First-principles data

* Na5MnZr2F15 [Cmcm]: r2SCAN+U EFG V_zz (Mn) -4.63 ×10²¹ V/m², η_Q(Mn) 0.71, abs(C_Q) for Mn 37.0 MHz, maximum manganese nuclear quadrupole resonance (NQR) frequency 10.3 MHz, EFG V_zz (Zr) 2.93 ×10²¹ V/m², η_Q(Zr) 0.77
* Au4 Ba1 La1 [I-4m2, tetragonal]: r²SCAN EFG V_zz (Ba) 1.48 ×10²¹ V/m², η_Q(Ba) 0.00, abs(C_Q) for Ba 8.46 MHz, maximum barium nuclear quadrupole resonance (NQR) frequency 4.23 MHz, EFG V_zz (La) 4.21 ×10²¹ V/m², η_Q(La) 0.00
* Ag1 Na1 Se3 Te1 [P2_1/m, monoclinic]: r2SCAN+rVV10 EFG V_zz (Na) 0.25 ×10²¹ V/m², η_Q(Na) 0.95, abs(C_Q) for Na 0.626 MHz, maximum sodium nuclear quadrupole resonance (NQR) frequency 0.357 MHz, EFG V_zz (Ag) -3.31 ×10²¹ V/m², η_Q(Ag) 0.18
* Al1 Mg1 Zn11 [C2/m, monoclinic]: r²SCAN EFG V_zz (Mg) 0.22 ×10²¹ V/m², η_Q(Mg) 0.34, abs(C_Q) for Mg 1.04 MHz, maximum magnesium nuclear quadrupole resonance (NQR) frequency 0.307 MHz, EFG V_zz (Al) 0.54 ×10²¹ V/m², η_Q(Al) 0.18